* ZnAg2Mg (#123): DFT (r2SCAN) average volume of magnesium atoms by Bader partitioning 5.9 Å^3, average volume of silver atoms by Bader partitioning 22.5 Å^3, average volume of zinc atoms by Bader partitioning 15.8 Å^3
* Ga2InSr8 (#44): DFT (r2SCAN) average volume of strontium atoms by Bader partitioning 27.9 Å^3, average volume of indium atoms by Bader partitioning 70.9 Å^3, average volume of gallium atoms by Bader partitioning 68.8 Å^3
* Ga3Rh4Ge (#123): DFT (r2SCAN) average volume of rhodium atoms by Bader partitioning 16.0 Å^3, average volume of gallium atoms by Bader partitioning 11.0 Å^3, average volume of germanium atoms by Bader partitioning 12.4 Å^3
* ScLa2BaO5 (#71): DFT (r2SCAN) average volume of barium atoms by Bader partitioning 27.5 Å^3, average volume of lanthanum atoms by Bader partitioning 19.6 Å^3, average volume of scandium atoms by Bader partitioning 8.1 Å^3, average volume of oxygen atoms by Bader partitioning 14.2 Å^3
* Be2Li2O3 (#15): DFT (r2SCAN) average volume of lithium atoms by Bader partitioning 2.8 Å^3, average volume of beryllium atoms by Bader partitioning 1.4 Å^3, average volume of oxygen atoms by Bader partitioning 14.1 Å^3
* LaHo3S6 (P21/m): DFT (r2SCAN) average volume of lanthanum atoms by Bader partitioning 20.6 Å^3, average volume of holmium atoms by Bader partitioning 15.3 Å^3, average volume of sulfur atoms by Bader partitioning 28.5 Å^3
* Mo2TaSe6 (#12): r²SCAN+rVV10 average volume of tantalum atoms by Bader partitioning 13.0 Å^3, average volume of molybdenum atoms by Bader partitioning 13.7 Å^3, average volume of selenium atoms by Bader partitioning 26.2 Å^3
* PtMoVTi (#216): DFT (r2SCAN) average volume of titanium atoms by Bader partitioning 9.2 Å^3, average volume of vanadium atoms by Bader partitioning 10.2 Å^3, average volume of molybdenum atoms by Bader partitioning 17.7 Å^3, average volume of platinum atoms by Bader partitioning 22.2 Å^3